Relaxed structures from a DFT study of a C dangling bond (backed by three Si, a C adatom over a second-layer C) near the interface of SiO2 on the polar faces of 4H-SiC

They can include metastable forms and reference structures, such as a clean host or a free molecule. Learned potentials proposed many of the starting structures, and made any amorphous part.

A reaction's end (C91H9O63Si120, charge +1), relaxed in r2SCAN:
283
Lattice="11.0972 0 0 -0.4268 11.089 0 -0.8096 0.6209 25.9901" pbc="T T T"
C 4.062 4.636 0.5
C 4.932 1.635 0.642
C 3.171 7.626 0.622
C 7.961 1.042 0.731
C 0.972 5.302 0.723
C 6.159 6.863 0.696
C 8.276 9.028 0.697
C 10.851 0.112 0.759
C 1.886 2.383 0.755
C 10.013 3.052 0.781
C 7.033 3.89 0.774
C 9.184 6.067 0.812
C 0.183 8.289 0.799
C 5.304 9.816 0.779
C 2.318 10.56 0.753
Si 3.626 2.899 1.225
Si 2.755 5.854 1.162
Si 6.596 2.175 1.34
Si 5.739 5.131 1.286
Si 7.854 7.322 1.345
Si 4.878 8.085 1.325
Si 1.896 8.818 1.334
Si 7.034 10.322 1.262
Si 1.459 0.662 1.37
Si 0.605 3.58 1.375
Si 8.738 4.318 1.384
Si -0.225 6.586 1.429
Si 9.983 9.5 1.369
Si 4.034 11.043 1.353
Si 9.634 1.365 1.487
C 2.752 5.844 3.124
C 6.595 2.152 3.232
C 3.621 2.9 3.159
C 5.73 5.112 3.192
C 7.876 7.319 3.232
C 4.88 8.072 3.214
C 1.906 8.805 3.227
C 7.035 10.312 3.189
C 4.036 11.037 3.237
C 1.469 0.669 3.255
C 9.602 1.389 3.327
C 0.619 3.61 3.259
C 8.736 4.357 3.261
C -0.221 6.572 3.286
C 10 9.521 3.256
Si 3.186 1.179 3.846
Si 5.311 3.388 3.834
Si 2.341 4.126 3.813
Si 7.439 5.595 3.849
Si 4.45 6.341 3.817
Si 1.497 7.072 3.844
Si 6.593 8.571 3.83
Si 6.172 0.431 3.853
Si 0.211 1.897 3.912
Si 8.299 2.634 3.884
Si 10.446 4.845 3.886
Si 9.582 7.804 3.881
Si 3.608 9.307 3.855
Si 0.62 10.027 3.87
Si 8.727 10.753 3.89
C 5.315 3.383 5.743
C 2.342 4.126 5.734
C 7.444 5.597 5.749
C 4.457 6.343 5.729
C 1.493 7.074 5.747
C 6.594 8.565 5.737
C 6.172 0.421 5.753
C 3.186 1.174 5.754
C 0.202 1.899 5.793
C 8.298 2.634 5.772
C 10.443 4.85 5.772
C 9.586 7.808 5.77
C 3.61 9.304 5.755
C 0.624 10.03 5.769
C 8.726 10.759 5.778
Si 1.485 0.669 6.391
Si 9.581 1.4 6.382
Si 6.587 2.142 6.375
Si 3.614 2.894 6.375
Si 0.639 3.629 6.378
Si 8.729 4.363 6.371
Si 5.733 5.11 6.359
Si 2.764 5.845 6.374
Si -0.217 6.579 6.369
Si 7.869 7.327 6.361
Si 4.887 8.068 6.363
Si 1.91 8.799 6.379
Si 10.013 9.534 6.388
Si 7.017 10.28 6.387
Si 4.039 11.027 6.38
C 7.868 7.332 8.25
C 1.483 0.672 8.287
C 9.581 1.401 8.266
C 6.584 2.136 8.271
C 3.615 2.888 8.281
C 0.641 3.63 8.269
C 8.732 4.362 8.26
C 5.733 5.111 8.256
C 2.762 5.845 8.279
C -0.216 6.583 8.257
C 4.889 8.067 8.266
C 1.911 8.8 8.277
C 10.014 9.54 8.278
C 7.016 10.283 8.285
C 4.038 11.024 8.284
Si 9.162 6.108 8.843
Si 7.876 0.92 8.908
Si 4.882 1.654 8.929
Si 1.914 2.401 8.913
Si 10.033 3.119 8.863
Si 7.005 3.865 8.854
Si 4.033 4.61 8.909
Si 1.057 5.351 8.904
Si 6.165 6.837 8.886
Si 3.191 7.569 8.911
Si 0.202 8.307 8.891
Si 8.3 9.052 8.894
Si 5.31 9.787 8.916
Si 2.335 10.525 8.908
Si -0.658 11.27 8.896
C 7.004 3.858 10.731
C 9.16 6.108 10.718
C 7.88 0.925 10.825
C 1.914 2.408 10.825
C 10.038 3.114 10.752
C 4.035 4.61 10.824
C 1.057 5.348 10.822
C 6.167 6.836 10.792
C 3.195 7.572 10.825
C 0.198 8.304 10.786
C 8.3 9.055 10.795
C 5.311 9.788 10.829
C 2.33 10.527 10.802
C -0.659 11.278 10.791
C 4.877 1.652 10.866
Si 8.733 4.361 11.196
Si 1.479 0.676 11.406
Si 9.595 1.415 11.433
Si 6.596 2.155 11.435
Si 0.622 3.62 11.436
Si 5.758 5.101 11.379
Si -0.243 6.577 11.383
Si 7.88 7.32 11.378
Si 1.901 8.805 11.417
Si 10.018 9.55 11.388
Si 7.019 10.284 11.438
Si 3.603 2.903 11.499
Si 2.769 5.851 11.455
Si 4.9 8.067 11.469
Si 4.021 10.998 11.48
C 8.744 4.333 12.98
C 1.481 0.681 13.265
C 5.788 5.084 13.265
C -0.267 6.562 13.292
C 7.903 7.305 13.285
C 1.881 8.805 13.295
C 10.023 9.563 13.257
C 7.021 10.29 13.331
C 9.605 1.426 13.415
C 6.595 2.16 13.372
C 0.597 3.612 13.389
C 2.784 5.864 13.369
C 4.919 8.06 13.422
C 4.015 10.979 13.408
C 3.591 2.922 13.476
Si 7.526 5.545 13.749
Si 8.318 2.711 13.833
Si 10.356 4.835 13.801
Si 4.538 6.311 13.949
Si 1.441 7.094 13.911
Si 9.607 7.838 13.856
Si 0.622 10.051 13.893
Si 8.735 10.76 13.936
Si 6.153 0.412 13.982
Si 3.164 1.146 13.977
Si 0.241 1.867 14.002
Si 5.346 3.412 13.983
Si 6.653 8.556 13.981
Si 3.551 9.219 14.049
Si 2.265 4.199 14.056
C 8.719 4.378 14.661
H 1.254 7.157 15.354
O 9.567 7.995 15.478
O 0.664 10.221 15.536
O 6.054 0.457 15.594
O 2.955 1.026 15.606
O 5.543 3.627 15.604
O 4.792 6.143 15.571
O 6.997 8.606 15.602
O 8.747 10.54 15.569
O 0.436 1.67 15.655
O 1.931 4.494 15.654
O 3.307 8.929 15.658
Si 1.529 0.546 16.241
Si 8.497 9.033 16.155
H 8.332 6.279 16.353
Si 5.151 4.886 16.555
H 7.638 6.311 16.603
H 10.404 1.83 17.115
Si 2.355 5.114 17.111
O 2.438 6.73 17.101
Si 3.061 8.235 17.128
Si 6.211 0.768 17.167
O 7.446 1.797 17.32
O 3.822 4.499 17.377
O 6.188 5.261 17.72
O 8.763 8.962 17.717
O 4.876 1.487 17.753
O 4.529 8.18 17.783
O 1.217 11.497 17.836
O 6.055 10.416 17.871
O 10.01 1.573 17.958
O 2.062 9.093 18.067
O 1.46 4.564 18.336
Si 8.596 2.191 18.396
O 8.696 3.814 18.517
Si 5.561 9.07 18.641
O 8.963 6.515 18.79
Si 8.38 8.014 18.974
O 6.765 8.067 19.026
Si 1.457 10.313 18.954
Si 4.52 2.21 19.17
O 2.952 2.583 19.287
Si 5.839 5.034 19.327
O 5.432 3.484 19.48
Si 8.684 5.091 19.521
O 0.035 10.016 19.644
Si 1.847 3.69 19.67
O 8.157 1.477 19.782
H 4.793 5.937 19.796
O 4.832 9.537 19.987
O 0.493 2.992 20.219
O 7.203 5.234 20.168
O 2.484 10.642 20.181
O 4.941 1.139 20.292
O 8.989 8.656 20.307
O 9.782 4.871 20.675
Si 4.037 10.744 20.687
Si 10.077 9.723 20.837
O 2.412 4.65 20.877
Si 8.654 1.187 21.29
Si -0.537 3.609 21.327
O 9.269 11.032 21.331
O 9.485 2.5 21.76
O 1.045 6.706 21.752
O -0.234 9.038 22.075
O 7.329 0.925 22.202
Si 1.643 5.256 22.18
O 4.507 10.652 22.233
O 0.404 4.227 22.515
Si 0.191 7.648 22.757
Si 5.611 11.516 23.07
O 9.962 6.807 23.203
O 2.535 5.522 23.504
O 5.211 1.567 23.83
O 1.142 7.925 24.045
O 8.833 4.466 24.099
O 4.106 3.703 24.219
O 9.771 2.037 24.321
O 5.085 5.99 24.31
O 3.938 8.182 24.266
O 6.681 8.246 24.275
O 2.393 10.121 24.332
O 8.707 10.38 24.329
O 6.157 10.652 24.309
O -0.001 11.234 24.33
O 2.614 1.59 24.366
Si 9.591 5.884 24.469
Si 3.681 5.18 24.602
Si 4.069 2.207 24.746
Si 5.324 7.514 24.815
Si 2.444 8.564 24.761
Si 7.316 9.671 24.832
Si 1.498 11.321 24.899
Si 9.633 11.628 24.883
Si 8.799 3.127 25.042
O 7.446 2.143 25.322
O -0.092 5.668 25.283
O 8.55 6.769 25.355
H 0.994 3.016 25.649
H 6.256 4.5 25.669
H -0.647 8.862 25.693
H 4.462 10.447 25.676

A reaction's end (C91H9O63Si120, charge +1), relaxed in r2SCAN:
283
Lattice="11.0972 0 0 -0.4268 11.089 0 -0.8096 0.6209 25.9901" pbc="T T T"
C 4.061 4.634 0.503
C 4.93 1.633 0.642
C 3.171 7.624 0.626
C 7.958 1.039 0.732
C 0.971 5.299 0.723
C 6.158 6.861 0.697
C 8.275 9.026 0.697
C 10.848 0.111 0.755
C 1.884 2.38 0.753
C 10.012 3.05 0.776
C 7.031 3.888 0.773
C 9.18 6.064 0.812
C 0.181 8.287 0.797
C 5.302 9.814 0.778
C 2.315 10.558 0.751
Si 3.623 2.896 1.231
Si 2.752 5.852 1.168
Si 6.594 2.173 1.344
Si 5.738 5.128 1.293
Si 4.877 8.084 1.332
Si 1.893 8.816 1.339
Si 7.031 10.319 1.268
Si 1.458 0.66 1.374
Si 0.604 3.577 1.379
Si 8.735 4.315 1.388
Si -0.227 6.583 1.431
Si 7.853 7.319 1.35
Si 9.982 9.498 1.373
Si 4.031 11.04 1.357
Si 9.63 1.363 1.49
C 2.748 5.841 3.122
C 6.592 2.149 3.231
C 3.618 2.896 3.159
C 5.726 5.109 3.192
C 7.874 7.317 3.232
C 4.876 8.07 3.214
C 1.903 8.803 3.227
C 7.032 10.309 3.188
C 4.032 11.034 3.236
C 1.466 0.666 3.254
C 9.6 1.386 3.325
C 0.616 3.607 3.257
C 8.733 4.353 3.26
C -0.224 6.57 3.284
C 9.998 9.519 3.254
Si 5.307 3.384 3.839
Si 2.338 4.123 3.817
Si 4.446 6.339 3.82
Si 1.494 7.07 3.847
Si 6.589 8.569 3.834
Si 6.168 0.426 3.857
Si 3.182 1.176 3.852
Si 0.208 1.893 3.916
Si 8.296 2.63 3.886
Si 10.443 4.841 3.888
Si 7.436 5.592 3.852
Si 9.58 7.802 3.885
Si 3.604 9.305 3.861
Si 0.616 10.024 3.876
Si 8.724 10.749 3.894
C 5.31 3.378 5.742
C 2.34 4.123 5.731
C 7.439 5.594 5.745
C 4.451 6.341 5.727
C 1.49 7.071 5.745
C 6.587 8.563 5.735
C 6.167 0.415 5.751
C 3.181 1.171 5.757
C 0.198 1.895 5.792
C 8.294 2.629 5.769
C 10.44 4.847 5.768
C 9.582 7.806 5.769
C 3.604 9.302 5.757
C 0.619 10.028 5.772
C 8.722 10.753 5.777
Si 1.478 0.667 6.401
Si 9.576 1.393 6.385
Si 6.583 2.136 6.375
Si 3.61 2.891 6.383
Si 0.637 3.627 6.379
Si 8.725 4.359 6.371
Si 5.727 5.109 6.359
Si 2.759 5.842 6.379
Si -0.219 6.576 6.37
Si 7.862 7.325 6.362
Si 4.882 8.065 6.368
Si 1.904 8.796 6.387
Si 10.008 9.53 6.397
Si 7.012 10.276 6.393
Si 4.034 11.024 6.387
C 5.723 5.111 8.246
C 7.859 7.332 8.241
C 1.475 0.67 8.294
C 9.574 1.391 8.261
C 6.578 2.127 8.262
C 3.61 2.885 8.286
C 0.641 3.627 8.261
C 8.728 4.357 8.253
C 2.756 5.841 8.281
C -0.216 6.582 8.25
C 4.883 8.063 8.267
C 1.903 8.797 8.281
C 10.008 9.535 8.285
C 7.011 10.279 8.288
C 4.031 11.02 8.287
Si 6.989 3.858 8.839
Si 9.159 6.114 8.83
Si 7.871 0.918 8.915
Si 4.879 1.652 8.937
Si 1.906 2.4 8.925
Si 10.036 3.107 8.852
Si 4.03 4.608 8.917
Si 1.049 5.346 8.911
Si 6.161 6.831 8.889
Si 3.185 7.566 8.915
Si 0.194 8.301 8.903
Si 8.293 9.046 8.904
Si 5.305 9.784 8.92
Si 2.328 10.523 8.916
Si -0.667 11.265 8.91
C 10.047 3.096 10.719
C 6.981 3.849 10.695
C 9.157 6.12 10.684
C 7.874 0.923 10.832
C 1.903 2.408 10.837
C 4.033 4.609 10.83
C 1.047 5.343 10.827
C 6.162 6.83 10.792
C 3.187 7.568 10.827
C 0.189 8.295 10.8
C 8.292 9.045 10.806
C 5.305 9.785 10.829
C 2.322 10.524 10.809
C -0.672 11.272 10.809
C 4.876 1.651 10.871
Si 8.728 4.355 11.11
Si 1.468 0.674 11.417
Si 5.766 5.093 11.393
Si -0.262 6.561 11.402
Si 7.877 7.3 11.394
Si 1.892 8.8 11.423
Si 10.009 9.54 11.406
Si 7.015 10.28 11.443
Si 9.583 1.426 11.453
Si 6.601 2.164 11.452
Si 3.597 2.9 11.501
Si 0.601 3.621 11.46
Si 2.759 5.844 11.457
Si 4.896 8.061 11.463
Si 4.016 10.998 11.479
C 8.734 4.34 12.839
C 1.471 0.676 13.281
C 5.808 5.081 13.282
C -0.29 6.532 13.314
C 7.894 7.272 13.302
C 1.872 8.796 13.305
C 10.009 9.554 13.289
C 7.015 10.28 13.34
C 9.58 1.454 13.442
C 6.614 2.176 13.395
C 0.563 3.626 13.426
C 2.777 5.858 13.37
C 4.911 8.056 13.413
C 4.013 10.981 13.406
C 3.579 2.919 13.472
Si 7.626 5.438 13.806
Si 8.349 2.875 13.888
Si 10.194 4.79 13.859
Si 4.545 6.301 13.924
Si 1.417 7.072 13.903
Si 9.59 7.808 13.861
Si 0.615 10.044 13.9
Si 8.724 10.783 13.932
Si 6.159 0.427 13.964
Si 3.159 1.147 13.97
Si 0.221 1.873 14.003
Si 5.341 3.412 13.969
Si 2.248 4.192 14.049
Si 6.649 8.528 13.966
Si 3.55 9.22 14.035
C 8.711 4.405 15.161
H 1.254 7.146 15.352
O 9.519 7.926 15.515
O 6.038 0.423 15.587
O 2.958 1.028 15.609
O 5.502 3.627 15.611
O 4.778 6.175 15.563
O 6.973 8.57 15.615
O 0.667 10.208 15.553
O 8.73 10.53 15.579
O 0.421 1.657 15.673
O 2.018 4.472 15.678
O 3.324 8.951 15.662
Si 8.468 9.023 16.114
Si 1.532 0.546 16.23
H 8.675 4.418 16.248
Si 5.184 4.926 16.516
Si 6.209 0.75 17.137
H 10.408 1.709 17.081
Si 2.41 5.138 17.105
O 2.425 6.756 17.112
Si 3.067 8.25 17.11
O 7.459 1.764 17.295
O 3.898 4.6 17.449
O 6.286 5.306 17.648
O 8.763 8.951 17.698
O 4.9 1.484 17.759
H 9.457 6.422 17.804
O 4.533 8.168 17.791
O 1.217 11.511 17.837
O 6.073 10.411 17.876
O 10.03 1.524 17.956
O 2.095 9.111 18.084
O 1.495 4.597 18.332
Si 8.605 2.101 18.372
O 8.698 3.748 18.519
O 8.947 6.47 18.632
Si 5.527 9.091 18.64
Si 1.477 10.336 18.947
Si 8.333 8.107 18.97
O 6.75 8.089 19.076
Si 4.572 2.238 19.16
Si 5.85 5.072 19.23
O 3.011 2.632 19.279
O 5.521 3.509 19.435
Si 8.666 4.968 19.542
O 0.055 9.998 19.645
Si 1.892 3.722 19.656
H 4.813 5.968 19.721
O 8.149 1.435 19.77
O 4.813 9.571 19.984
O 7.222 5.34 20.1
O 0.53 3.011 20.185
O 2.484 10.699 20.184
O 4.968 1.18 20.304
O 9.085 8.529 20.291
O 9.795 4.863 20.651
Si 4.036 10.789 20.693
Si -0.983 9.686 20.84
O 2.437 4.667 20.879
Si 8.654 1.151 21.28
Si -0.494 3.583 21.311
O 9.224 10.955 21.286
O 9.525 2.463 21.699
O 1.037 6.697 21.751
O -0.223 9.024 22.091
O 7.34 0.931 22.205
Si 1.661 5.26 22.185
O 4.513 10.676 22.232
O 0.419 4.217 22.497
Si 0.196 7.629 22.78
Si 5.616 11.528 23.084
O 9.959 6.792 23.2
O 2.537 5.527 23.509
O 5.22 1.585 23.829
O 8.837 4.454 24.084
O 1.148 7.906 24.056
O 4.093 3.702 24.214
O 9.759 2.029 24.301
O 5.084 5.99 24.306
O 3.938 8.181 24.265
O 6.677 8.249 24.27
O 2.378 10.11 24.324
O 8.706 10.377 24.322
O 6.161 10.654 24.307
O -0.003 11.24 24.322
O 2.622 1.578 24.357
Si 9.583 5.873 24.477
Si 3.683 5.18 24.615
Si 4.068 2.209 24.753
Si 5.323 7.513 24.822
Si 2.447 8.561 24.773
Si 7.317 9.669 24.838
Si 1.496 11.316 24.901
Si 9.631 11.626 24.885
Si 8.796 3.119 25.043
O 7.445 2.137 25.32
O -0.096 5.668 25.28
O 8.535 6.756 25.35
H 0.994 3.013 25.648
H 6.254 4.497 25.668
H -0.648 8.862 25.691
H 4.459 10.444 25.676

A reaction's end (C91H9O63Si120, charge +1), relaxed in r2SCAN:
283
Lattice="11.0972 0 0 -0.4268 11.089 0 -0.8096 0.6209 25.9901" pbc="T T T"
C 4.06 4.635 0.499
C 4.931 1.634 0.641
C 3.17 7.624 0.621
C 7.96 1.04 0.729
C 0.971 5.301 0.722
C 6.158 6.862 0.694
C 8.275 9.026 0.696
C 10.85 0.11 0.758
C 1.885 2.382 0.753
C 10.012 3.051 0.78
C 7.032 3.889 0.772
C 9.183 6.066 0.81
C 0.182 8.288 0.797
C 5.303 9.815 0.777
C 2.317 10.559 0.751
Si 3.625 2.898 1.224
Si 2.754 5.853 1.16
Si 6.595 2.174 1.338
Si 5.738 5.129 1.284
Si 7.853 7.32 1.343
Si 4.877 8.084 1.323
Si 1.895 8.817 1.332
Si 7.033 10.32 1.261
Si 1.458 0.66 1.369
Si 0.604 3.579 1.374
Si 8.737 4.316 1.383
Si -0.226 6.584 1.427
Si 9.982 9.498 1.368
Si 4.033 11.042 1.352
Si 9.632 1.364 1.486
C 2.751 5.842 3.122
C 6.594 2.151 3.23
C 3.62 2.898 3.158
C 5.729 5.111 3.191
C 7.875 7.318 3.231
C 4.879 8.07 3.212
C 1.905 8.804 3.226
C 7.034 10.311 3.187
C 4.035 11.035 3.235
C 1.468 0.668 3.253
C 9.601 1.388 3.325
C 0.618 3.609 3.257
C 8.735 4.356 3.26
C -0.222 6.571 3.285
C 9.999 9.52 3.254
Si 3.185 1.178 3.844
Si 5.31 3.386 3.833
Si 2.34 4.125 3.812
Si 7.438 5.593 3.847
Si 4.449 6.339 3.815
Si 1.496 7.071 3.842
Si 6.592 8.57 3.828
Si 6.171 0.429 3.851
Si 0.21 1.895 3.91
Si 8.298 2.632 3.882
Si 10.445 4.843 3.884
Si 9.581 7.803 3.88
Si 3.607 9.306 3.853
Si 0.619 10.025 3.868
Si 8.726 10.751 3.889
C 5.314 3.381 5.741
C 2.341 4.125 5.732
C 7.443 5.595 5.747
C 4.456 6.341 5.728
C 1.492 7.072 5.746
C 6.592 8.564 5.735
C 6.171 0.419 5.752
C 3.185 1.172 5.753
C 0.201 1.897 5.791
C 8.297 2.633 5.77
C 10.442 4.849 5.77
C 9.585 7.807 5.768
C 3.609 9.303 5.754
C 0.623 10.029 5.768
C 8.725 10.757 5.777
Si 1.483 0.668 6.39
Si 9.58 1.399 6.381
Si 6.586 2.141 6.373
Si 3.613 2.892 6.374
Si 0.638 3.627 6.376
Si 8.728 4.362 6.369
Si 5.732 5.109 6.357
Si 2.763 5.844 6.372
Si -0.218 6.578 6.367
Si 7.867 7.326 6.36
Si 4.886 8.066 6.361
Si 1.909 8.798 6.378
Si 10.012 9.533 6.386
Si 7.016 10.279 6.385
Si 4.038 11.026 6.378
C 7.867 7.33 8.248
C 1.482 0.671 8.285
C 9.579 1.4 8.264
C 6.583 2.135 8.269
C 3.614 2.887 8.279
C 0.64 3.628 8.267
C 8.731 4.36 8.259
C 5.731 5.11 8.255
C 2.761 5.843 8.277
C -0.217 6.582 8.256
C 4.888 8.066 8.264
C 1.909 8.798 8.275
C 10.013 9.539 8.277
C 7.015 10.282 8.283
C 4.036 11.022 8.282
Si 9.161 6.107 8.842
Si 7.875 0.918 8.906
Si 4.88 1.653 8.928
Si 1.913 2.4 8.911
Si 10.031 3.117 8.862
Si 7.004 3.864 8.852
Si 4.032 4.609 8.908
Si 1.056 5.349 8.903
Si 6.164 6.835 8.884
Si 3.19 7.568 8.909
Si 0.2 8.306 8.889
Si 8.299 9.051 8.892
Si 5.309 9.786 8.914
Si 2.334 10.524 8.906
Si -0.659 11.269 8.894
C 10.037 3.112 10.75
C 7.003 3.857 10.729
C 9.159 6.107 10.716
C 7.879 0.924 10.823
C 1.913 2.407 10.823
C 4.034 4.609 10.822
C 1.055 5.346 10.82
C 6.165 6.835 10.79
C 3.194 7.57 10.823
C 0.196 8.303 10.785
C 8.299 9.054 10.793
C 5.31 9.786 10.827
C 2.329 10.526 10.8
C -0.66 11.277 10.79
C 4.875 1.651 10.864
Si 8.732 4.36 11.194
Si 1.478 0.675 11.404
Si 9.594 1.413 11.431
Si 6.595 2.154 11.433
Si 0.621 3.619 11.435
Si 5.757 5.099 11.377
Si -0.245 6.576 11.381
Si 7.879 7.318 11.376
Si 1.9 8.804 11.416
Si 10.017 9.549 11.386
Si 7.018 10.282 11.437
Si 3.602 2.902 11.497
Si 2.768 5.849 11.454
Si 4.899 8.066 11.467
Si 4.02 10.997 11.478
C 8.743 4.332 12.978
C 1.48 0.68 13.264
C 5.787 5.083 13.263
C -0.268 6.561 13.29
C 7.902 7.303 13.283
C 1.879 8.804 13.293
C 10.022 9.562 13.256
C 7.02 10.289 13.33
C 9.604 1.425 13.413
C 6.594 2.159 13.37
C 0.596 3.611 13.388
C 2.783 5.863 13.367
C 4.918 8.059 13.42
C 4.014 10.978 13.407
C 3.589 2.921 13.474
Si 7.525 5.544 13.746
Si 8.317 2.709 13.831
Si 10.355 4.834 13.799
Si 4.537 6.31 13.947
Si 1.44 7.092 13.909
Si 9.605 7.837 13.855
Si 0.621 10.05 13.891
Si 8.734 10.759 13.934
Si 6.152 0.411 13.981
Si 3.163 1.145 13.976
Si 0.239 1.865 14
Si 5.345 3.411 13.981
Si 6.652 8.555 13.979
Si 3.55 9.219 14.047
Si 2.264 4.198 14.055
C 8.718 4.377 14.659
H 1.253 7.156 15.352
O 9.566 7.994 15.476
O 0.663 10.22 15.534
O 6.053 0.457 15.592
O 2.953 1.025 15.604
O 5.542 3.627 15.602
O 4.791 6.143 15.569
O 6.996 8.603 15.6
O 8.745 10.539 15.568
O 0.434 1.669 15.653
O 1.931 4.494 15.652
O 3.306 8.929 15.656
Si 1.527 0.545 16.24
Si 8.496 9.031 16.154
H 8.339 6.28 16.354
Si 5.151 4.886 16.553
H 7.646 6.299 16.605
H 10.401 1.831 17.113
Si 2.354 5.115 17.109
O 2.437 6.73 17.099
Si 3.06 8.236 17.127
Si 6.21 0.768 17.166
O 7.443 1.798 17.32
O 3.821 4.5 17.376
O 6.188 5.262 17.718
O 8.762 8.961 17.716
O 4.874 1.486 17.752
O 4.529 8.18 17.78
O 1.216 11.498 17.834
O 6.055 10.416 17.869
O 10.007 1.574 17.956
O 2.062 9.094 18.066
O 1.459 4.566 18.334
Si 8.594 2.191 18.395
O 8.694 3.814 18.518
Si 5.56 9.071 18.639
O 8.961 6.516 18.792
Si 8.378 8.015 18.975
O 6.764 8.068 19.027
Si 1.456 10.313 18.953
Si 4.518 2.21 19.168
O 2.95 2.584 19.285
Si 5.837 5.034 19.324
O 5.431 3.484 19.476
Si 8.681 5.092 19.523
O 0.034 10.016 19.643
Si 1.846 3.691 19.668
O 8.156 1.476 19.781
H 4.79 5.937 19.793
O 4.83 9.539 19.984
O 0.492 2.993 20.218
O 7.2 5.234 20.168
O 2.482 10.644 20.18
O 4.939 1.141 20.291
O 8.987 8.658 20.307
O 9.779 4.872 20.676
Si 4.035 10.745 20.685
Si 10.076 9.723 20.836
O 2.411 4.65 20.875
Si 8.653 1.186 21.29
Si -0.538 3.609 21.326
O 9.269 11.033 21.331
O 9.484 2.5 21.759
O 1.044 6.706 21.75
O -0.235 9.037 22.074
O 7.329 0.924 22.202
Si 1.642 5.256 22.178
O 4.506 10.653 22.231
O 0.404 4.227 22.514
Si 0.19 7.647 22.756
Si 5.61 11.515 23.069
O 9.961 6.806 23.201
O 2.535 5.522 23.502
O 5.21 1.566 23.829
O 1.14 7.923 24.044
O 8.832 4.465 24.097
O 4.104 3.702 24.217
O 9.771 2.036 24.32
O 5.084 5.988 24.308
O 3.937 8.18 24.264
O 6.68 8.245 24.274
O 2.392 10.119 24.331
O 8.706 10.379 24.327
O 6.156 10.651 24.308
O -0.002 11.232 24.329
O 2.613 1.588 24.364
Si 9.59 5.882 24.468
Si 3.68 5.179 24.6
Si 4.068 2.206 24.745
Si 5.323 7.513 24.814
Si 2.443 8.563 24.759
Si 7.315 9.67 24.83
Si 1.497 11.319 24.897
Si 9.632 11.626 24.881
Si 8.798 3.125 25.04
O 7.445 2.142 25.321
O -0.093 5.667 25.282
O 8.549 6.768 25.353
H 0.993 3.014 25.647
H 6.255 4.498 25.667
H -0.648 8.861 25.692
H 4.461 10.446 25.675
